Task: estimate the r2SCAN meta-GGA result for GeO4Si (I-4) (under biaxial strain of +1.2% in the (110) plane) (remark: doubtful).
Answer: reciprocal of the direction-averaged inverse hole effective mass 4.938 mₑ

Q: What does GGA-PBE give for rocksalt ILi?
A: The incompressibility is 19 GPa.
Measurements on ILi (Fm-3m) find a bulk modulus of 17.1 GPa (NaCl structure, 298 K, adiabatic).

Q: What does PBE+D3(BJ) give for BaCl2F2Sr (Imma) (uniaxial strain ε = -1% along [010])?
A: The effective mass of electrons is 0.56 mₑ.

Q: What does GGA-PBE give for MgS2SeZn2 (P3m1)?
A: The θD^el is 312.1 K.